First-principles data

HSE06 gives a Ge dangling bond (backed by two O and one Ge) with added H near the interface of GeO2 on Ge(001) (model 2) (1.2 Å into the amorphous GeO2 from interface 1) (remark: one site in one model; shallow levels aren't counted; a lower structure may be missing) a stable charge across the gap of Ge of 0.00 e.

HISS predicts that a Ge dangling bond (backed by two Ge and one O) with added OH near the interface of HfO2 on Ge(001) (0.3 Å into the Ge from interface 2, the lower (001) face of Ge against HfO2) (remark: one site in one model; shallow levels aren't counted; a lower structure may be missing; the passivant also bonds to other atoms; includes a wider rearrangement of the stack) has a stable charge across the gap of Ge of 0.00 e.